Simulation summary

Formula & Space group & Functional & net spin moment [μB per atom] \\
\hline
monoclinic F$_{6}$MgV & #12 & r2SCAN+U & 0.1 \\